Computed values

Crystal; Symmetry; System; Theory; Remark; Result
W; Im3̄m, cubic; randomly distributed substitutional I on W sites, concentration of 6.0 per 100 host sites; GGA-PBEsol; -; "root-mean-square displacement of the atoms from their lattice sites 0.06 Å; largest principal strain against the perfect crystal at equal volume (in any cell, uncertain by up to 2 points) 0.1 %"
wurtzite AlN; P63mc; Os on Al's site, net spin 1 μB at charge +2 and 0 μB at charge +1; DD-r2SCAN; -; "transition level above valence band (+2/+1) 1.82 eV; transition level below conduction band (+2/+1) 4.83 eV"
amorphous gallium zinc oxide with an atomic Ga:Zn ratio of 1:2; -; "O atom (bonded to 1 Ga and 2 Zn; 2.88 Å from the defect) at interstitial H (charge -1; as a hydroxyl; nearest metals Ga at 2.4 Å, Ga at 2.6 Å, Zn at 2.6 Å, Zn at 2.8 Å and Zn at 3.0 Å)"; r²SCAN; "such values missed their lab check; a learned potential made the glass; metals trap two of the electrons, and in HSE06 such forms are almost never as stable as charge +1"; "quadrupole coupling C_Q of ¹⁷O 5.02 MHz; field-gradient asymmetry η 0.85"
ordered Hf₀.₅Zr₀.₅O₂; Pc, monoclinic; complex formed by N incorporated on the O sublattice and Ga incorporated on the Hf sublattice, polar orthorhombic phase, Hf and Zr in alternate (001) planes, charge +1, spin 1/2, on the O site with 2 Hf and 1 Zr at a mean 2.11 Å, about C1 symmetry, nucleus: Ga with 4 O at 1.86 to 2.15 Å and 1 N at 1.92 Å, part of the defect, 1.92 Å from the atom with the most spin; HSE; the isotropic part lacks core polarization; "principal ⁶⁹Ga hyperfine value (smallest in size) -154 MHz; principal ⁶⁹Ga hyperfine value (middle in size) -161 MHz; principal ⁶⁹Ga hyperfine value (largest in size) -166 MHz"